## pristine C54-TiSi2(001), tetrakis(dimethylamido)hafnium adsorbed on a full inhibitor layer of (dimethylamino)trimethylsilane (bound by SiMe3(NMe2) → SiC3H9* + C2H6N*; 1.3 per nm²), less one molecule per cell,, 1.57 nm² cell
r2SCAN+rVV10 results
remark: the inhibitors move aside, over an unknown barrier; the slab has a lower form
closest approach of the molecule's Hf to any surface Si atom: 2.85 Å
closest approach of the molecule's N to any surface Ti atom: 2.13 Å
precursor Hf height relative to the top of the undisturbed layer (highest heavy atom): -0.7 Å
net molecular charge in the adsorbed state (Bader partitioning): -0.29 e